Computed values

Hf₄Ir₃Rh₃ in No. 65, 1:1 superlattice by r2SCAN → average nearest-neighbor distance around Ir (CN = 14) 2.982 Å